First-principles data

## Na2Co(CO3)2 in R-3, No. 148
r²SCAN+rVV10 results
bulk modulus: 86 GPa

## ZrTi2Ge in Cmcm, No. 63, (010) face
r²SCAN+rVV10 results
surface energy σ: 2.0 J/m2

## ordered Hf0.875Ti0.125O2 in P1, No. 1, no spin
r²SCAN0 results
ΔH_f: -3.8 eV per atom

## gadolinium pyrosilicate in P21/c, No. 14
DFT-HSE06 results
calculated smallest direct band-gap energy E_g,dir: 6.43 eV

## ErTiO3Br in C2/m, No. 12
DFT-r2SCAN results
modulus of elasticity in shear: 45 GPa
E: 116 GPa

## Tb3Cu4Sn2Ge2 in Immm, (121) surface
DFT-r2SCAN results
remark: on (121), C next to Cu and Tb, H to Ge and Tb
r2SCAN energy of CH4 fragments coadsorbed on neighboring sites: 0.37 eV

## SnSb4Se7 in P-3m1, No. 164, (10-13) face
r²SCAN+rVV10 results
remark: perhaps lowered by a distortion
surface energy σ: 0.3 J/m2

## MnAs2O6 in P-31m
DFT-r2SCAN results
maximum local magnetic moment: 4.30 Bohr magnetons
μ_0M_s: 0.00 T
energy of the lowest non-ferromagnetic order relative to the ferromagnetic state: -8 meV per magnetic atom